| compound | symmetry | system | method | remark | result |
|---|---|---|---|---|---|
| NbAsO5 (niobyl arsenate) | P4/nmm, tetragonal | - | DFT (r2SCAN) | - | Hill-averaged shear modulus GH 54.57 GPa; isotropic Young's modulus in the Voigt–Reuss–Hill (VRH) scheme 139.7 GPa; second-order elastic constant C11 259.4 GPa; second-order elastic constant C12 66.63 GPa; second-order elastic constant C13 62.65 GPa |
| Mg3 Se8 V2 | R-3m, rhombohedral | - | DFT (PBEsol) | - | E_f -0.56 eV per atom |
| Ta8 W1 | I4/mmm, tetragonal | - | SCAN | - | theoretical band gap 0.00 eV |
| Ag2HfSe3 | C2/m | at 1 GPa | DFT (PBEsol) | - | volume 22.1 Å³ per atom |
| Si3 Ta1 Ti1 V1 | Imm2, orthorhombic | - | MS2 | doubtful: it includes the strain energy of another functional's geometry | E_f -0.03 eV per atom |
| Mn3Hg3S4Te2 | P3m1 | on the lattice of Zn3Hg3S4Te2 | DFT (r2SCAN) | - | magnetic moment 1.25 Bohr magnetons per atom |
| Ge3 S2 Te4 | P3m1, trigonal | on the lattice of Hf3S2Te4 | vdW-DF-cx | - | DOS within ~0.2 eV of EF 0.602 states/eV per atom |
| Li2 O6 S1 Si1 | R3, rhombohedral | - | hybrid DFT (HSE06) | - | E_f -1.87 eV per atom |